Calculations on an adsorbed ruthenium cluster of 5 atoms on clean NiAl(110) (lowest form found, unreacted with the surface) with r²SCAN+rVV10 (remark: this method missed its lab check) yield an Eb = [n E_adatom/slab − E_cluster/slab − (n − 1) E_slab]/n of 0.61 eV, an E_detach (one atom to an isolated adatom) of 0.62 eV, a ΔE per atom relative to bulk metal of 1.52 eV, an average binding energy per atom of the supported cluster, free-atom reference (positive = bound) of 5.16 eV and a ΔE of fission into supported clusters of size 3 and 2 of 1.92 eV. With HSE06-D3(BJ)//r²SCAN+rVV10, we obtain for the reaction HfCl4 → HfCl3* + Cl* on native oxide of Co metal (wurtzite CoO(0001) model, 5.7 bridging OH groups per nm²) (1.40 nm² cell) (remark: r2SCAN+rVV10 missed its lab check on barriers; includes a rearrangement of the surface) a reaction barrier from the adsorbed state of 0.34 eV. Calculations on C6H6 adsorbed on the Si-terminated (112) surface of tetragonal MoSi2 precovered with Si at 16.9 nm⁻² (1.24 nm² cell) with rev-vdW-DF2 (remark: this method missed its lab check on clean surfaces; the surface itself rearranges; the layer rearranges into a lower form than its reference; the layer has a lower arrangement that the search missed) yield an adsorbate binding energy (negative = attractive) of -0.79 eV and a ΔΔE_ads vs. clean surface (positive = weaker binding) of 0.08 eV. Calculations on gaseous cyclo[C(C(CH3)2)CHCHC(CH2)CHCH] with PBE0-D3(BJ) yield a molecular dipole of 1.60 D, an E(HOMO) of -5.47 eV, a calculated ε_LUMO − ε_HOMO of 3.90 eV, a vibrational energy at 0 K of 495.4 kJ mol⁻¹ and a S°(298 K) of 396 J/(mol K).